Crystal & System & Theory & Remark & C 1s binding energy (referenced to the vacuum level of the adsorbate-free surface, calibrated to one measured line) [eV] \\
\hline
amorphous SiO2 with 4.1 OH per nm² & C atom (in a molecule with no bond to the surface; bonded to 2 H, C and Si) of intact adsorbed Si(nPr)Cl3, coverage 0.69 per nm² & HSE06 ΔSCF on r2SCAN+rVV10 geometries & its lab check passed, but had no case like this; one small patch, and a learned potential made the glass; the surface is metastable, as it has a lower form & 289.88 \\